tetragonal BaAuO2 (P4/mmm, #123) by DFT (r2SCAN) -> total magnetic moment per atom 0.00 μB per atom
cubic Sc4SbTe3 (Pm-3m, #221), (100) slab by DFT (r2SCAN) -> E_surf 0.39 J/m²
TaVIr2Ge2 (I-42d) by DFT (r2SCAN) -> mass density 12.35 g/cm³, decomposition energy ΔE_d (compound minus competing phases) 10 meV/atom, cohesive energy 6.39 eV atom⁻¹
FeSi-type OsSi (P213) by fully quasi-harmonic phonons in HSE06 (with r2SCAN's k-mesh correction) -> HSE06 fully quasi-harmonic mean linear CTE at 300 K 4.1 10⁻⁶/K